r2SCAN+rVV10 gives NH3 on amorphous Al2O3 with 7.2 OH/nm² (non-dissociative adsorption, θ = 0.90 nm⁻²) (remark: one small patch, and a learned potential made the glass; the surface is metastable, as it has a lower form) a shortest N_ads–Al_surf bond distance of 2.04 Å and a largest N-H bond length change, adsorbed minus free molecule of 0.003 Å. rev-vdW-DF2 predicts that HNEtMe adsorbed on bare NiAl(110) (non-dissociative adsorption, θ = 1.08 nm⁻²) has a shortest N_ads–Al_surf bond distance of 2.13 Å.